## AlZnSbTe in Pmn2₁, #31
G0W0 with spin-orbit coupling results
calculated bandgap energy: 2.2 eV

## Be₂Si₂AsP₃ in C2, #5
DD-r2SCANH with spin-orbit coupling results
calculated bandgap energy: 1.8 eV

## Pt2HgBi in P-6m2
r2SCAN+rVV10 results
calculated bandgap energy: 0.0 eV

## rock-salt scandium monoselenide
GGA-PBEsol results
calculated bandgap energy: 0.0 eV

## Cu₂Ba₂O₃ in C2/m, #12
r2SCANh results
calculated bandgap energy: 3.1 eV

## NbCoO₄ in C2/m, #12, start: r²SCAN
GW (G0W0@r2SCAN) results
calculated bandgap energy: 1.8 eV

## CaSc2S4 in Pnma
evGW0 results
calculated bandgap energy: 3.1 eV

## Tl₃Te₂S₄ in C2/c, #15
HSE06 with spin-orbit coupling results
calculated bandgap energy: 0.0 eV